Simulation summary

Compound & Space group & Case & Functional & Remark & Result \\
\hline
TiPd$_{2}$In intermetallic & Fm$\bar{3}$m, No. 225 & (110) surface plane, slab thickness = 4.5 Å & HSE06 & doubtful: it includes the strain energy of another functional's geometry & surface energy 1.32 J/m² \\
cobalt antimonide (Co$_{2}$Sb$_{3}$) & R$\bar{3}$c, No. 167 & - & PBEsol & - & volume 18.7 Å³ per atom \\
IrZnIn2 & P63/mmc & - & HSE06 & doubtful: it includes the strain energy of another functional's geometry & formation energy -0.27 eV per atom \\
RbMgBi intermetallic & P4/nmm, No. 129 & Te dopant on a Bi site, 1-in-8 replacement & r²SCAN & - & lattice constant a 5.008 Å; lattice constant c 8.733 Å; mean distance from the doped site to its 4 nearest neighbours 3.043 Å; change in volume per atom 1.410 % \\
Ga4PAsSb2 & Amm2 & neutral Ga interstitial, 32-atom cell & r2SCAN+D4 & - & computed widest gap near the Fermi level 0.520 eV; computed gap between filled and empty levels 0.000 eV \\
TiSi2-type TiGe$_{2}$ & - & (010) surface plane, slab thickness = 8.5 Å & LDA & - & surface energy 1.64 J/m² \\
Mg$_{8}$Ag$_{2}$In intermetallic & Imm2, No. 44 & (010) surface plane, slab thickness = 14.2 Å & HSE06 & - & work function 3.62 eV \\
VGe$_{2}$O$_{6}$ & C2/c, No. 15 & (001) surface plane, slab thickness = 7.8 Å & PBEsol & - & electron affinity 6.86 eV \\
ScNiF5 & C2/c & neutral F vacancy (3-fold site), 28-atom cell & r²SCAN & not the ground state & computed widest gap near the Fermi level 1.856 eV; computed gap between filled and empty levels 1.856 eV \\
HfTi$_{4}$C$_{2}$N$_{3}$ & R3m, No. 160 & Sn dopant on a Ti site (site 3 of 4), 1-in-16 replacement & HISS & - & density of states within about 0.4 eV of the Fermi level 0.251 states/eV per atom \\
Rh2Co & P-3m1 & (10-10) surface, 9.1 Å film & HSE06 & - & work function 4.55 eV \\
lanthanum platinum germanide (LaPt$_{2}$Ge) & Pnma, No. 62 & - & PBEsol & - & density of states within about 0.4 eV of the Fermi level 0.379 states/eV per atom; shear modulus (Hill average) 36.20 GPa; Young's modulus (Hill average) 99.55 GPa; Poisson's ratio (Hill average) 0.375; longitudinal speed of sound in a polycrystal 3.746 km/s; transverse speed of sound in a polycrystal 1.675 km/s \\
CaCu$_{2}$GeSe$_{4}$ & I$\bar{4}$2m, No. 121 & (100) surface plane, slab thickness = 15.2 Å & LDA & - & ionization potential 5.09 eV \\
vanadium molybdenum germanide (VMo$_{5}$Ge$_{2}$) & P$\bar{4}$m2, No. 115 & neutral interstitial O, relative to the pure elements, supercell of 32 atoms & r²SCAN & - & formation energy 0.83 eV \\
strontium molybdenum aluminum oxide (Sr$_{2}$MoAlO$_{6}$) & Fm$\bar{3}$m, No. 225 & neutral native O interstitial, 40-site supercell & rev-vdW-DF2 & - & density of states within about 0.4 eV of the Fermi level 0.278 states/eV per atom; spin polarisation near the Fermi level 35.50 %; net spin moment of the cell 1.865 μB; largest spin moment on one atom 0.568 μB \\
rubidium magnesium antimonide (RbMgSb) & P4/nmm, No. 129 & (100) surface plane, slab thickness = 21.8 Å & HSE06 & - & mean distance to the nearest neighbour 3.149 Å; distance between the film's outermost nuclei 19.88 Å; shortest distance between two atoms 2.767 Å \\